DFT results

| Crystal | Space group | System | Functional | E_surf [J/m²] |
|---|---|---|---|---|
| AlHf₂Mn₈Nb | P3m1, no. 156 | (10-13)-oriented surface | DFT-r2SCAN | 2.14 |
| InMo₆S₈ Chevrel phase | - | (11-23)-oriented surface | DFT-r2SCAN | 0.51 |
| CuLi₂Sn | F-43m, no. 216 | (331)-oriented surface | DFT-r2SCAN | 0.82 |
| Al₂MgSc | P4/mmm, no. 123 | (100)-oriented surface | DFT-r2SCAN | 1.31 |
| N₂SeZr₂ | P6₃/mmc, no. 194 | (0001)-oriented surface | DFT-r2SCAN | 1.02 |
| Ce₂Cu₂Zn | C2/m, no. 12 | (11-2)-oriented surface | DFT-r2SCAN | 1.10 |
| Ca₆O₈Zr | Fm-3m, no. 225 | (210)-oriented surface | DFT-r2SCAN | 1.31 |
| Mo₁₁OsSi₂₄ | P1, no. 1 | (1-10)-oriented surface | DFT-r2SCAN | 1.75 |